DFT results

r2SCAN meta-GGA gives the Ag-N pair (Ag on Cu's site and interstitial N) in Cu (copper) (#225) (supercell of 108 sites, pair distance 2.20 Å, 4 shared host neighbours, N with 5 neighbouring Cu) a minimum N-Cu distance of 1.85 Å.